DFT results

| Crystal | Symmetry | System | Method | Remark | Surface energy [J/m²] |
|---|---|---|---|---|---|
| (112̄0) Ta₂CN surface | P6̄m2 | 7.4 Å thick layer | r2SCAN+SOC | doubtful: it includes the strain energy of another functional's geometry | 2.96 |
| (112̄0) NiAgAl₃ surface | R3m | 5.7 Å thick layer | r²SCAN | - | 1.19 |
| (101̄1) La₂CuAl₆Si₄ surface | R3̄m | 10.8 Å thick layer | HSEsol | doubtful: it includes the strain energy of another functional's geometry | 1.27 |
| Ba2Ca2SbBiS | I4mm | (100) surface, 13.0 Å film | r²SCAN | - | 0.67 |
| (001) ordered Zr₀.₅Ti₀.₅O₂ surface | C2/m | 21.7 Å thick layer | rigid-ion Morse (force field) | - | 2.50 |
| (101̄0) Pb₅CdS₆ surface | P3̄m1 | 3.6 Å thick layer | MS-PBEl | doubtful: it includes the strain energy of another functional's geometry | 0.33 |
| (001) InCrO₃ surface | Pnma | 5.2 Å thick layer | PBEsol | not the ground state | 1.45 |
| (110) zinc blende beryllium oxide surface | - | 5.4 Å thick layer | HSE06 | - | 1.50 |
| (010) NaLiZnSe₂ surface | C2/m | 6.1 Å thick layer | r²SCAN | - | 0.56 |
| (110) Sc₈C₂N₃ surface | C2/m | 5.5 Å thick layer | PET-OMAD-S (machine-learned potential) | - | 1.35 |
| (110) CsKSiH₆ surface | F4̄3m | 8.6 Å thick layer | MS-B86bl | doubtful: it includes the strain energy of another functional's geometry | 0.11 |
| PtGe2 | Pnnm | (110) surface, 8.5 Å film | r2SCAN+SOC | doubtful: it includes the strain energy of another functional's geometry | 1.10 |
| (010) ordered Cs₀.₂Rb₀.₈Br surface | Immm | 10.4 Å thick layer | PBEsol | - | 0.10 |
| (001) LaNiAu₂ surface | Cmcm | 7.5 Å thick layer | HSE06 | doubtful: it includes the strain energy of another functional's geometry | 1.15 |
| (010) La₂NiGaSi₂ surface | Imm2 | 8.4 Å thick layer | rMS-RPBEl | doubtful: it includes the strain energy of another functional's geometry | 1.26 |
| (100) AuAg₂In surface | I4/mmm | 8.2 Å thick layer | PBEsol | - | 1.07 |